WGeSi in I4mm, No. 107, substitutional Sn impurity at the Ge site, 1 in 9
functional: MS2
electronic density of states near the Fermi level (within about 0.4 eV): 0.204 states/eV per atom

rock-salt ScP in Fm-3m, Ge substituting for P, 1 in 16
functional: DFT-PBEsol
electronic density of states near the Fermi level (within about 0.4 eV): 0.204 states/eV per atom